Simulation summary

Li3NiOF3 (space group P4/mmm); r2SCAN+U; average volume per atom: 8.4 Å3/atom
NiTh(PO4)2 (space group P-3m1); r2SCAN+U shifted to the HSE06 gap; ordinary refractive index at 589 nm: 1.77; RI at 589 nm (along c): 1.79